Calculated properties

| crystal | symmetry | case | functional | remark | result | measured |
|---|---|---|---|---|---|---|
| GaB4N3P2 | R3m | Pb substituting for Ga, 1 in 4 | GFN1-xTB (tight binding) | - | theoretical largest gap near EF 0.460 eV; theoretical energy gap between occupied and unoccupied states 0.000 eV | - |
| rhombohedral LaYGeI2 | R3m | 2D slab, 2 layers | PBE+D3(BJ) | doubtful | conduction band minimum below the vacuum level 4.35 eV | - |
| MgSiN2 | P3m1 | - | DFT-PBE | - | cell length a 3.108 Å; lattice constant c 5.303 Å; density 3.009 g cm⁻³; average nearest-neighbor distance 1.793 Å; average Si nearest-neighbor distance 1.645 Å | MgSiN2 (Pna21): density 3140 kg/m³ (ceramic, 300 K) |
| monoclinic Ta2PdS6 | C2/m | 2D slab, 1 layer | DFT (LDA) | doubtful: it includes the strain energy of another functional's geometry | enthalpy of formation -1.02 eV/atom | - |
| monoclinic Ge4BiSb3Te10 | Pm | - | optB88-vdW | doubtful: it includes the strain energy of another functional's geometry | enthalpy of mixing ΔH_mix from the Cm end members Ge2Sb2Te5 and Ge2Bi2Te5 1.396 meV per atom | - |
| rhombohedral ordered In0.5Al0.5N(11-20) | R3m | 8.3 Å film | DFT-PBEsol | - | surface energy per unit area 1.57 J m⁻² | - |
| monoclinic Ge6SnC | Cm | - | LAK | - | DOS near EF (about ±0.4 eV) 0.044 states/eV per atom | - |
| monoclinic Ca2Ti2MnO8 | C2/m | - | DFT-PBEsol | - | magnetization M 0.23 μB per atom | - |